Simulation summary

CdSe (F4̄3m), twin lamella three spacings thick on (111), both faces together; r²SCAN (remark: not checked against measurements); fault energy -1.2 mJ/m²; fault energy before relaxation -1.1 mJ/m²
AlN (P63mc), I2 stacking fault on (0001), under 3% tensile strain along the plane's normal, counting the work against that constant stress; r²SCAN (remark: not checked against measurements); fault energy 147 mJ/m²
SiC (F-43m), coherent twin boundary on (111), a rotation twin, with 10×10²⁰ free holes per cm³; PBEsol on r2SCAN geometries (remark: not checked against measurements); fault energy -16.3 mJ/m²
Au (Fm3̄m), inclusion of four hexagonally stacked layers on (111), both faces together; r²SCAN (remark: not checked against measurements); fault energy 64.0 mJ/m²; fault energy before relaxation 73.2 mJ/m²
BN (F4̄3m), antiphase boundary on (110), after sliding sideways from the ideal structure, under 3% compressive strain along the plane's normal, counting the work against that constant stress; r²SCAN (remark: not checked against measurements); fault energy 6380 mJ/m²
InN (P6₃mc), I1 stacking fault on (0001), under 2% compressive biaxial strain in the plane; r²SCAN (remark: not checked against measurements); fault energy 32.4 mJ/m²
I2 stacking fault on (0001) in a random wurtzite Al0.917B0.083N alloy, without segregation; r²SCAN (remark: this method missed its lab check); fault energy 199 mJ/m²
RhAl (Pm-3m), antiphase boundary on (110), with a shift of 1/2[1-11], after sliding sideways from the ideal structure, under 3% tensile strain along the plane's normal, counting the work against that constant stress; LDA on r2SCAN geometries (remark: the same calculation in r2SCAN missed its lab check); fault energy 491 mJ/m²
Os (P6₃/mmc), I1 stacking fault on (0001), under 2% tensile biaxial strain in the plane; RPBE on r2SCAN geometries (remark: not checked against measurements); fault energy 423 mJ/m²
Ti (P63/mmc), I1 stacking fault on (0001), under 3% compressive strain along the plane's normal, counting the work against that constant stress; PBEsol on r2SCAN geometries (remark: not checked against measurements); fault energy 204 mJ/m²
Ru (Fm3̄m), inclusion of four hexagonally stacked layers on (111), both faces together; LDA on r2SCAN geometries (remark: not checked against measurements); fault energy -1160 mJ/m²
ZnS (F-43m), antiphase boundary on (110), after sliding sideways from the ideal structure, with 10×10²⁰ free holes per cm³; r²SCAN (remark: not checked against measurements); fault energy 2121 mJ/m²
BAs (F4̄3m), intrinsic stacking fault on (111), under 2% tensile biaxial strain in the plane; HSE06 on r2SCAN geometries (remark: not checked against measurements); fault energy 95.9 mJ/m²
CdTe (F4̄3m), antiphase boundary on (110), after sliding sideways from the ideal structure, with 10×10²⁰ free holes per cm³; PBEsol on r2SCAN geometries (remark: not checked against measurements); fault energy 692 mJ/m²
intrinsic SF on (111) in random-alloy ZB In₀.₇₅Ga₀.₂₅P, without segregation; HSE06 on r2SCAN geometries (remark: the same calculation in r2SCAN missed its lab check); fault energy 20.2 mJ/m²
Re (P63/mmc), I1 stacking fault on (0001), under 2% tensile biaxial strain in the plane; LDA on r2SCAN geometries (remark: not checked against measurements); fault energy 62.6 mJ/m²